amorphous 1:1:4 indium-gallium-zinc oxide, Zn atom (bonded to 4 O at 1.95 to 1.99 Å), undefected host, quenched structure no. 2 / LAK on r²SCAN geometries (remark: such values missed their lab check; a learned potential made the glass; the sign means little, as η is near 1) / QCC C_Q for Zn-67 10.4 MHz
amorphous In-Ga-Zn oxide (In:Ga:Zn = 1:1:2), Zn atom (bonded to 4 O; 3.95 Å from the defect) at an O vacancy (charge 0; the missing O was bonded to 2 Ga and 1 Zn; nearest metals Ga at 1.5 Å, Ga at 1.8 Å, Ga at 3.2 Å, Zn at 3.3 Å and Zn at 3.4 Å) / LAK on r²SCAN geometries (remark: such values missed their lab check; a learned potential made the glass; includes a lasting rearrangement of the glass) / QCC C_Q for Zn-67 -17.0 MHz
amorphous 1:3:2 indium-gallium-zinc oxide, Zn atom (bonded to 5 O at 2.00 to 2.12 Å), undefected host, quenched structure no. 4 / LAK on r²SCAN geometries (remark: such values missed their lab check; a learned potential made the glass) / QCC C_Q for Zn-67 -15.8 MHz
amorphous phase of InGaZnO₄ (270 K/ps quench), Zn atom (bonded to 4 O; 3.91 Å from the defect) at an O vacancy holding two H (charge 0; as two H on metals; the missing O was bonded to 2 In, 1 Ga and 1 Zn; nearest metals Ga at 1.8 Å, In at 2.2 Å, In at 2.3 Å, Zn at 2.3 Å and In at 3.6 Å) / r2SCAN (remark: such values missed their lab check; a learned potential made the glass) / QCC C_Q for Zn-67 27.4 MHz / quadrupolar asymmetry 0.40
amorphous ternary oxide containing indium and zinc in a mole ratio of 1 to 3, Zn atom (bonded to 4 O; 3.46 Å from the defect) at an O vacancy holding two H (charge +2; as one H on metal and a hydroxyl; the missing O was bonded to 2 In and 2 Zn; nearest metals Zn at 1.8 Å, Zn at 2.3 Å, In at 2.5 Å, In at 2.6 Å and Zn at 2.8 Å) / r2SCAN (remark: such values missed their lab check; a learned potential made the glass) / QCC C_Q for Zn-67 18.5 MHz / quadrupolar asymmetry 0.29
amorphous In-Zn oxide (In:Zn = 1:5), Zn atom (bonded to 3 O; 1.66 Å from the defect) at an O vacancy (charge 0; the missing O was bonded to 1 In and 4 Zn; nearest metals Zn at 1.7 Å, Zn at 1.7 Å, In at 2.3 Å, Zn at 2.3 Å and Zn at 2.4 Å) / LAK on r²SCAN geometries (remark: such values missed their lab check; a learned potential made the glass; it may ionize in a larger cell; the sign means little, as η is near 1) / QCC C_Q for Zn-67 17.7 MHz
amorphous In-Ga-Zn oxide (In:Ga:Zn = 1:3:6), Zn atom (bonded to 4 O at 1.83 to 2.10 Å), defect-free, quenched sample 4 / r²SCAN with semicore states (remark: such values missed their lab check; a learned potential made the glass) / QCC C_Q for Zn-67 -27.8 MHz
amorphous ternary oxide containing indium and zinc in a mole ratio of 1 to 2, Zn atom (bonded to 4 O; 3.19 Å from the defect) at interstitial H (charge +1; as a hydroxyl; nearest metals Zn at 2.5 Å, In at 2.5 Å, In at 2.7 Å, In at 2.7 Å and In at 2.8 Å) / r2SCAN (remark: such values missed their lab check; a learned potential made the glass) / QCC C_Q for Zn-67 36.0 MHz / quadrupolar asymmetry 0.35
amorphous 3:1:2 indium-gallium-zinc oxide, Zn atom (bonded to 4 O; 2.48 Å from the defect) at interstitial H (charge -1; as a hydroxyl; nearest metals Zn at 2.3 Å, Zn at 2.5 Å, In at 2.6 Å, In at 2.6 Å and In at 2.9 Å) / LAK on r²SCAN geometries (remark: such values missed their lab check; a learned potential made the glass; it may ionize in a larger cell; metals trap two of the electrons, and in HSE06 such forms are almost never as stable as charge +1) / QCC C_Q for Zn-67 -18.8 MHz
amorphous 2:2:1 indium-gallium-zinc oxide, Zn atom (bonded to 4 O at 1.93 to 2.00 Å), undefected host, quenched structure no. 3 / HSE06 on r²SCAN geometries (remark: such values missed their lab check; a learned potential made the glass) / QCC C_Q for Zn-67 15.5 MHz
amorphous In-Ga-Zn oxide (In:Ga:Zn = 4:2:3), Zn atom (bonded to 4 O at 1.91 to 2.06 Å), defect-free, quenched sample 3 / HSE06 on r²SCAN geometries (remark: such values missed their lab check; a learned potential made the glass) / QCC C_Q for Zn-67 -18.3 MHz
amorphous 5:1:6 indium-gallium-zinc oxide, Zn atom (bonded to 4 O at 1.94 to 2.03 Å), undefected host, quenched structure no. 1 / LAK on r²SCAN geometries (remark: such values missed their lab check; a learned potential made the glass) / QCC C_Q for Zn-67 -13.7 MHz
amorphous 5:1:3 indium-gallium-zinc oxide, Zn atom (bonded to 4 O and 1 H; to 4 O without the defect; 1.76 Å from the defect) at interstitial H (charge -1; as H on metal; nearest metals Zn at 1.7 Å, Zn at 1.8 Å, Zn at 1.9 Å, In at 3.3 Å and In at 3.3 Å) / LAK on r²SCAN geometries (remark: such values missed their lab check; a learned potential made the glass; usually not the lowest form at this charge) / QCC C_Q for Zn-67 13.8 MHz